DFT results

A (221)-oriented surface of A15 Nb3Al [#223] was studied in r2SCAN+rVV10, where its surface energy γ equals 2.48 J m⁻².
A (001)-oriented surface of Mg8Tl [#12] was studied in DFT (r2SCAN), where its surface energy γ equals 0.55 J m⁻².
Within r2SCAN+rVV10, a (101)-oriented surface of La5Ge3N [#62] is found to have a surface energy γ of 0.96 J m⁻².
Within DFT (r2SCAN), a (221)-oriented surface of NbOs [#221] is found to have a surface energy γ of 2.25 J m⁻².
A (111)-oriented surface of Zn17W18TcN36 [#8] was studied in DFT (r2SCAN) (remark: perhaps lowered by a distortion), where its surface energy γ equals 2.07 J m⁻².
Within DFT (r2SCAN), a (112)-oriented surface of ZrPd2 [#139] is found to have a surface energy γ of 1.72 J m⁻².
Within DFT (r2SCAN), the (201) surface of α-Zr2O(PO4)2 [C2/m] is found to have a surface energy γ of 0.79 J m⁻².
Within DFT (r2SCAN), a (001)-oriented surface of BiTa3O9 [#62] (remark: perhaps lowered by a distortion) is found to have a surface energy γ of 0.96 J m⁻².
Within DFT (r2SCAN), a (105)-oriented surface of Y2TiN [#71] is found to have a surface energy γ of 1.19 J m⁻².
Within r2SCAN+rVV10, the (101) surface of MgZn2Te3 [Cc] is found to have a surface energy γ of 0.44 J m⁻².
A (010)-oriented surface of ScMo2O6 [#14] was studied in DFT (r2SCAN), where its surface energy γ equals 1.05 J m⁻².
The (30-1) surface of Tm2S3 [P21/m] was studied in DFT (r2SCAN), where its surface energy γ equals 0.66 J m⁻².
A (2-1-12)-oriented surface of SrSiTeO6 [#149] was studied in DFT (r2SCAN), where its surface energy γ equals 1.03 J m⁻².
Within DFT (r2SCAN), a (210)-oriented surface of Nb3Mo2Ru [#123] is found to have a surface energy γ of 3.01 J m⁻².
Within r2SCAN+D4, a (10-17)-oriented surface of Ag2HfBr6 [#148] is found to have a surface energy γ of 0.13 J m⁻².
Within r2SCAN+rVV10, the (211) surface of Ag2BeSnS4 [I-42m] is found to have a surface energy γ of 0.65 J m⁻².